La substituting for Hf at the (011) twin boundary in monoclinic HfO2, charge -1, one solute atom per 1.13 nm² by DD-PBE0 (remark: not checked against measurements; no finite-size charge correction; the two grains differ in potential) => energy of the solute at its most stable segregation site minus that on a substitutional site in bulk HfO$_{2}$ -1.41 eV